Computed values

[HSE06 hybrid DFT] Mo8Ru (I4/mmm), neutral Mo vacancy (next to 8 Mo), 27-atom cell: electronic DOS in a window of about ±0.4 eV centered on the Fermi energy = 0.568 states/eV per atom
[DFT (PBEsol)] ScHf3Ir12 (P4/mmm), neutral Hf vacancy (site 2 of 2), 32-atom cell: electronic DOS in a window of about ±0.4 eV centered on the Fermi energy = 0.851 states/eV per atom
[r2SCAN+SOC] CaMg2Rh (Pnma): electronic DOS in a window of about ±0.4 eV centered on the Fermi energy = 0.481 states/eV per atom
[DFT (PBEsol)] Sn2W3TaHf2 (Cm): electronic DOS in a window of about ±0.4 eV centered on the Fermi energy = 0.573 states/eV per atom, excess enthalpy over a mechanical mixture of P21/m HfW2Sn and P21/m HfTa2Sn = -18.92 meV/atom